r2SCAN run on Rb4CaCdSn2 (C2/m, monoclinic) finished: mean distance from Cd to its 2 nearest neighbours = 2.796 Å, mean distance from Ca to its 2 nearest neighbours = 3.109 Å